{"formula": "C2H5 overlayer on Ru(10-11)", "case": "0.93 nm² surface supercell", "xc": "RPBE//rev-vdW-DF2", "average formation energy per adsorbate at a coverage of 1.1 nm⁻², relative to gas-phase CH4 and H2 [eV]": 1.43, "average formation energy per adsorbate at a coverage of 2.2 nm⁻², relative to gas-phase CH4 and H2 [eV]": 1.52, "average formation energy per adsorbate at a coverage of 3.2 nm⁻², relative to gas-phase CH4 and H2 [eV]": 1.52, "average formation energy per adsorbate at a coverage of 4.3 nm⁻², relative to gas-phase CH4 and H2 [eV]": 1.62, "average formation energy per adsorbate at a coverage of 5.4 nm⁻², relative to gas-phase CH4 and H2 [eV]": 1.79, "average formation energy per adsorbate at a coverage of 6.5 nm⁻², relative to gas-phase CH4 and H2 [eV]": 1.97}
{"formula": "an adlayer of SiH3 on Mo(111)", "case": "1.2 nm² cell", "xc": "rev-vdW-DF2", "remark": "a forced packing, past saturation", "average formation energy per adsorbate at a coverage of 6.7 nm⁻², relative to gas-phase SiH4 and H2 [eV]": -2.46}
{"formula": "CH* adlayer on Ni–Si-terminated NiSi(010) (cell axes b < a < c)", "case": "1.16 nm² surface supercell", "xc": "r²SCAN+rVV10//rev-vdW-DF2", "remark": "not checked against measurements; the surface itself rearranges", "average formation energy per adsorbate at a coverage of 8.7 nm⁻², relative to gas-phase CH4 and H2 [eV]": 1.43, "average formation energy per adsorbate at a coverage of 10.4 nm⁻², relative to gas-phase CH4 and H2 [eV]": 1.60, "average formation energy per adsorbate at a coverage of 13.9 nm⁻², relative to gas-phase CH4 and H2 [eV]": 1.81}
{"formula": "an adlayer of NH2 on Si-terminated hexagonal MoSi2(10-11)", "case": "1.07 nm² cell", "xc": "optB88-vdW//rev-vdW-DF2", "remark": "not checked against measurements", "average formation energy per adsorbate at a coverage of 0.9 nm⁻², relative to gas-phase NH3 and H2 [eV]": -1.27, "average formation energy per adsorbate at a coverage of 3.7 nm⁻², relative to gas-phase NH3 and H2 [eV]": -1.02}
{"formula": "atomic N overlayer on Si-terminated TiSi2(111), Strukturbericht type C54", "case": "1.36 nm² surface supercell", "xc": "r²SCAN+rVV10//rev-vdW-DF2", "remark": "not checked against measurements; the surface itself rearranges; lies above a mixture of thinner and denser layers in rev-vdW-DF2", "E_f per adsorbate at 6.6 nm⁻² (average, referenced to N2(g)) [eV]": -1.30, "E_f per adsorbate at 8.8 nm⁻² (average, referenced to N2(g)) [eV]": -1.28, "E_f per adsorbate at 13.2 nm⁻² (average, referenced to N2(g)) [eV]": -1.30, "E_f per adsorbate at 15.4 nm⁻² (average, referenced to N2(g)) [eV]": -1.31}
{"formula": "Al adlayer on the Ir(111) surface", "case": "1.03 nm² surface supercell", "xc": "rev-vdW-DF2", "remark": "not checked against measurements", "mean energy of formation per adsorbate from Al(s) at 1.0 per nm² [eV]": -1.25, "mean energy of formation per adsorbate from Al(s) at 3.9 per nm² [eV]": -1.27, "mean energy of formation per adsorbate from Al(s) at 5.8 per nm² [eV]": -1.31, "mean energy of formation per adsorbate from Al(s) at 7.8 per nm² [eV]": -1.29, "mean energy of formation per adsorbate from Al(s) at 9.7 per nm² [eV]": -1.28, "mean energy of formation per adsorbate from Al(s) at 11.6 per nm² [eV]": -1.24}
{"formula": "an adlayer of SiF on Rh(211)", "case": "1.07 nm² cell", "xc": "optB88-vdW//rev-vdW-DF2", "remark": "the surface itself rearranges", "integral formation energy per adsorbate at 12.2 nm⁻² coverage, vs. HF(g), SiH4(g) and H2(g) [eV]": -2.79}
{"formula": "an adlayer of CHC on Si-terminated CoSi2(111)", "case": "1.12 nm² cell", "xc": "r²SCAN+rVV10//rev-vdW-DF2", "remark": "not checked against measurements", "average formation energy per adsorbate at a coverage of 8.1 nm⁻², relative to gas-phase CH4 and H2 [eV]": 3.83}